{"formula": "Li2ZnGeSe4", "sg": "Pc", "case": "Mg substituting for Li (site 1 of 2), 1 in 8", "xc": "WC", "remark": "doubtful: it includes the strain energy of another functional's geometry", "substitution energy [eV]": 0.54}
{"formula": "Mn5Si3-type Zr₅Si₃", "case": "substitutional Mn on the Si site (Mn_Si), 1 in 12", "xc": "HSE06", "substitution energy [eV]": 3.18}
{"formula": "SnGe6Se3Te4", "sg": "Cm", "case": "In substituting for Sn, 1 in 4", "xc": "TM", "remark": "doubtful: it includes the strain energy of another functional's geometry", "substitution energy [eV]": 0.21}
{"formula": "TaRhNiZn", "sg": "I-4m2", "case": "substitutional Nb on the Ta site (Nb_Ta), 1 in 8", "xc": "HSE06", "substitution energy [eV]": 0.16}
{"formula": "Ge3SeTe2", "sg": "P3m1", "case": "P substituting for Se, 1 in 4", "xc": "HSE06", "remark": "doubtful: it includes the strain energy of another functional's geometry", "substitution energy [eV]": 1.07}
{"formula": "Sr₂SnF₈", "sg": "C2/m", "case": "substitutional Sb on the Sn site (Sb_Sn), 1 in 4", "xc": "HSE06", "remark": "doubtful: two programs disagree under PBEsol", "substitution energy [eV]": 2.39}
{"formula": "Pu4As3P", "sg": "Pm-3m", "case": "Zn substituting for P, 1 in 4", "xc": "optPBE-vdW", "substitution energy [eV]": 2.81}
{"formula": "LaPt₂B₂C", "sg": "I4/mmm", "case": "substitutional P on the C site (P_C), 1 in 5", "xc": "r2SCAN+SOC", "remark": "doubtful: it includes the strain energy of another functional's geometry", "substitution energy [eV]": 0.83}
{"formula": "ordered In₀.₇₅Ga₀.₂₅Bi", "sg": "P-43m", "case": "substitutional Zn on the Ga site (Zn_Ga), 1 in 4", "xc": "HSE06", "substitution energy [eV]": -0.02}
{"formula": "Nb3In", "sg": "Pm-3n", "case": "Pd substituting for In, 1 in 8", "xc": "r2SCAN", "remark": "doubtful", "substitution energy [eV]": -0.42}
{"formula": "MoNiAs", "sg": "P-62m", "case": "substitutional Pb on the As site (Pb_As) (3-fold site), 1 in 9", "xc": "LDA", "remark": "doubtful: it includes the strain energy of another functional's geometry", "substitution energy [eV]": 2.86}
{"formula": "La₂Pd₄InAl", "sg": "P-3m1", "case": "substitutional Cd on the In site (Cd_In), 1 in 4", "xc": "PBEsol", "substitution energy [eV]": 0.44}
{"formula": "BaPd6Sb4", "sg": "P-6m2", "case": "As substituting for Sb (9-fold site), 1 in 12", "xc": "MACE-MPA-0 (machine-learned potential)", "substitution energy [eV]": 0.45}
{"formula": "CaLaPt₄In₂", "sg": "P-6m2", "case": "substitutional Pd on the Pt site (Pd_Pt) (next to 3 Ca, 3 In, 1 La and 4 Pt), 1 in 16", "xc": "r2SCAN", "substitution energy [eV]": 0.16}
{"formula": "Sr₂Pd₃AuGa₄", "sg": "P-4m2", "case": "substitutional Li on the Ga site (Li_Ga) (site 1 of 3), 1 in 16", "xc": "r2SCAN", "substitution energy [eV]": 0.32}
{"formula": "InGa₂P₃", "sg": "Pm", "case": "substitutional Se on the P site (Se_P) (site 6 of 6), 1 in 12", "xc": "LDA", "remark": "doubtful: it includes the strain energy of another functional's geometry", "substitution energy [eV]": 0.32}